Simulation summary

Task: estimate the r2SCAN meta-GGA result for an O atom (bonded to 2 In and 1 Zn; 1.80 Å from the defect) at an O vacancy holding one H (charge +1; as H on metal; the missing O was bonded to 3 In and 1 Zn; nearest metals In at 2.0 Å, In at 2.3 Å, In at 2.5 Å, Zn at 2.6 Å and Zn at 2.6 Å) in indium zinc oxide (amorphous, 1 In per 1 Zn) (remark: such values missed their lab check; a learned potential made the glass).
Answer: ¹⁷O C_Q 4.14 MHz and η (EFG) 0.52

Task: estimate the LAK on r²SCAN geometries result for an O atom (bonded to 3 In and 1 Zn; 3.89 Å from the defect) at interstitial H (charge -1; as a hydroxyl; nearest metals In at 2.3 Å, In at 2.4 Å, In at 2.4 Å, In at 2.8 Å and In at 2.9 Å) in amorphous In-Ga-Zn oxide (In:Ga:Zn = 3:1:2) (remark: such values missed their lab check; a learned potential made the glass; it may ionize in a larger cell; metals trap two of the electrons, and in HSE06 such forms are almost never as stable as charge +1).
Answer: ¹⁷O C_Q -2.08 MHz

Q: What does LAK on r²SCAN geometries give for an O atom (bonded to 4 In; to 3 In without the defect; 2.91 Å from the defect) at an O vacancy holding one H (charge -1; as H on metal; the missing O was bonded to 1 In, 1 Ga and 1 Zn; nearest metals Zn at 1.8 Å, In at 2.4 Å, Ga at 2.8 Å, In at 2.9 Å and Zn at 3.0 Å) in low-density a-InGaZnO4 model with ρ = 5.53 g·cm⁻³ (remark: such values missed their lab check; a learned potential made the glass; metals trap two of the electrons, and in HSE06 such forms are almost never as stable as charge +1; includes a lasting rearrangement of the glass)?
A: The ¹⁷O C_Q is 1.44 MHz.

Task: estimate the r2SCAN meta-GGA result for an O atom (bonded to 3 In and 1 Zn; 2.72 Å from the defect) at an O vacancy holding two H (charge +2; as one H on metal and a hydroxyl; the missing O was bonded to 3 In and 1 Zn; nearest metals In at 2.0 Å, In at 2.5 Å, In at 2.6 Å, Zn at 2.6 Å and In at 3.6 Å) in amorphous In-Ga-Zn oxide (In:Ga:Zn = 5:1:3) (remark: such values missed their lab check; a learned potential made the glass).
Answer: ¹⁷O C_Q 2.95 MHz and η (EFG) 0.07

Q: What does LAK on r²SCAN geometries give for an O atom (bonded to 1 Ga and 3 Zn; 3.15 Å from the defect) at an O vacancy (charge 0; the missing O was bonded to 1 Ga and 3 Zn; nearest metals Zn at 1.5 Å, Ga at 1.5 Å, Zn at 2.0 Å, Zn at 2.3 Å and Zn at 3.4 Å) in amorphous In-Ga-Zn oxide (In:Ga:Zn = 1:3:6) (remark: such values missed their lab check; a learned potential made the glass)?
A: The ¹⁷O C_Q is -2.97 MHz.

Task: estimate the r2SCAN meta-GGA result for an O atom (bonded to 2 In, 1 Ga and 1 Zn; 2.86 Å from the defect) at an O vacancy holding two H (charge 0; as two H on metals; the missing O was bonded to 1 In, 1 Ga and 1 Zn; nearest metals Zn at 1.9 Å, Ga at 1.9 Å, In at 2.3 Å, Zn at 3.4 Å and Zn at 3.5 Å) in amorphous oxide with a metal composition of In:Ga:Zn = 5:1:6 (remark: such values missed their lab check; a learned potential made the glass).
Answer: ¹⁷O C_Q 2.90 MHz and η (EFG) 0.61

Q: What does HSE06 on r²SCAN geometries give for an O atom (bonded to 3 Ga; 3.33 Å from the defect) at interstitial H (charge -1; as a hydroxyl; nearest metals Ga at 2.6 Å, Ga at 2.6 Å, Ga at 2.8 Å, Ga at 2.8 Å and Ga at 2.9 Å) in a-Ga2O3 (remark: such values missed their lab check; a learned potential made the glass; metals trap two of the electrons, and in HSE06 such forms are almost never as stable as charge +1)?
A: The ¹⁷O C_Q is 5.39 MHz.

Task: estimate the LAK on r²SCAN geometries result for an O atom (bonded to 1 In, 2 Ga and 1 Zn; 2.86 Å from the defect) at an O vacancy (charge +2; the missing O was bonded to 2 Ga and 1 Zn; nearest metals Zn at 2.2 Å, Ga at 2.3 Å, Ga at 2.6 Å, Zn at 3.3 Å and Zn at 3.5 Å) in amorphous In-Ga-Zn oxide (In:Ga:Zn = 1:2:1) (remark: such values missed their lab check; a learned potential made the glass).
Answer: ¹⁷O C_Q -2.14 MHz

Q: What does r2SCAN meta-GGA give for an O atom (bonded to 3 In; 3.36 Å from the defect) at interstitial H (charge +1; as a hydroxyl; nearest metals In at 2.5 Å, In at 2.7 Å, In at 2.7 Å, In at 2.7 Å and Zn at 2.7 Å) in amorphous oxide with a metal composition of In:Ga:Zn = 2:2:1 (remark: such values missed their lab check; a learned potential made the glass; includes a lasting rearrangement of the glass)?
A: The ¹⁷O C_Q is 2.98 MHz and the η (EFG) is 0.73.

Task: estimate the HSE06 on r²SCAN geometries result for an O atom (bonded to 1 In, 1 Ga and 2 Zn; 3.12 Å from the defect) at interstitial H (charge +1; as a hydroxyl; nearest metals Zn at 2.3 Å, In at 2.4 Å, Ga at 2.5 Å, Zn at 2.7 Å and In at 3.0 Å) in amorphous oxide with a metal composition of In:Ga:Zn = 4:2:3 (remark: such values missed their lab check; a learned potential made the glass; includes a lasting rearrangement of the glass).
Answer: ¹⁷O C_Q 2.71 MHz

Q: What does LAK on r²SCAN geometries give for an O atom (bonded to 3 In at 2.06 to 2.18 Å) (the higher in coupling of 2 such) in amorphous In-Zn oxide (In:Zn = 5:1) (defect-free, quenched sample 2) (remark: such values missed their lab check; a learned potential made the glass)?
A: The ¹⁷O C_Q is 4.61 MHz.

Q: What does HSE06 on r²SCAN geometries give for an O atom (bonded to 3 In; to 4 In without the defect; 2.97 Å from the defect) at an O vacancy holding one H (charge +1; as H on metal; the missing O was bonded to 3 In; nearest metals In at 1.6 Å, In at 2.2 Å, In at 2.4 Å, In at 3.1 Å and In at 3.8 Å) in a-In2O3 (remark: such values missed their lab check; a learned potential made the glass; includes a lasting rearrangement of the glass)?
A: The ¹⁷O C_Q is 4.06 MHz.

Task: estimate the HSE06 on r²SCAN geometries result for an O atom (bonded to 2 In and 2 Zn at 2.01 to 2.49 Å) in amorphous oxide with a metal composition of In:Ga:Zn = 2:1:3 (defect-free, quenched sample 1) (remark: such values missed their lab check; a learned potential made the glass).
Answer: ¹⁷O C_Q -3.07 MHz

Task: estimate the HSE06 on r²SCAN geometries result for an O atom (bonded to 1 In and 2 Ga; 2.62 Å from the defect) at interstitial H (charge -1; as H on metal; nearest metals Ga at 1.7 Å, In at 2.0 Å, Ga at 3.3 Å, In at 3.3 Å and In at 3.4 Å) in amorphous In-Ga oxide (In:Ga = 1:1) (remark: such values missed their lab check; a learned potential made the glass; usually not the lowest form at this charge).
Answer: ¹⁷O C_Q 6.63 MHz

Q: What does LAK on r²SCAN geometries give for an O atom (bonded to 1 In and 3 Zn; 3.97 Å from the defect) at an O vacancy holding one H (charge +1; as H on metal; the missing O was bonded to 1 Ga and 3 Zn; nearest metals Ga at 1.7 Å, Zn at 1.9 Å, Zn at 2.5 Å, Zn at 2.6 Å and Zn at 3.2 Å) in amorphous oxide with a metal composition of In:Ga:Zn = 1:1:4 (remark: such values missed their lab check; a learned potential made the glass; includes a lasting rearrangement of the glass)?
A: The ¹⁷O C_Q is 1.81 MHz.

Task: estimate the r2SCAN meta-GGA result for an O atom (bonded to 4 Zn; 2.43 Å from the defect) at an O vacancy (charge 0; the missing O was bonded to 1 In, 1 Ga and 2 Zn; nearest metals Ga at 1.5 Å, Zn at 1.5 Å, Zn at 2.3 Å, In at 2.7 Å and Ga at 3.4 Å) in amorphous oxide with a metal composition of In:Ga:Zn = 1:3:2 (remark: such values missed their lab check; a learned potential made the glass).
Answer: ¹⁷O C_Q 2.81 MHz and η (EFG) 0.84